| crystal | space group | system | theory | E_surf [J/m²] |
|---|---|---|---|---|
| Tl2In2Se3 | P21/c | (001) surface | r2SCAN+rVV10 | 0.46 |
| Fe₂Ir₄ScZn(113) surface | P4/mmm | - | r²SCAN | 2.41 |
| La₂Li₃O₁₂V₄(100) surface | Cmmm | - | r²SCAN | 1.02 |
| Fe₆Mn₂Ta(132) surface | Imm2 | - | r²SCAN | 2.43 |